Calculated properties

[PBEsol] Al5GaN5As (space group P1), +2.4% biaxial strain in the (001) plane (remark: doubtful): hole effective mass (harmonic mean over directions) = 0.711 m_0
[LDA] SbNO (space group I212121), -3% [001] uniaxial strain: hole effective mass (harmonic mean over directions) = 1.908 m_0, energy difference ΔE with respect to the unstrained lattice = 0.575 meV atom⁻¹, applied uniaxial stress (σ > 0 for tension) = -0.321 GPa
[r2SCAN] Cs3SO4Br (space group P-43m) (remark: doubtful): hole effective mass (harmonic mean over directions) = 7.712 m_0
[mBEEF] OsRb4O4 (space group C2/m) (remark: doubtful): hole effective mass (harmonic mean over directions) = 6.448 m_0